Calculated properties

compound; system; method; remark; transition level above valence band of amorphous HfO2 (+3/+2) [eV]; transition level below conduction band of amorphous HfO2 (+3/+2) [eV]; transition level above valence band of amorphous SiO2 (+3/+2) [eV]; transition level below conduction band of amorphous SiO2 (+3/+2) [eV]
a regular O atom (as a self-trapping site) near the interface of amorphous HfO2 on amorphous SiO2; 4.6 Å into the amorphous HfO2 from interface 2, at a site bonded to 2 Hf; HSE06; "one site in one model; a metastable level; the glass itself may hold the carrier; the defect moves or rebonds away from this site; not converged with the cell's size; this method missed its lab check"; 0.92; 4.63; 1.47; 6.00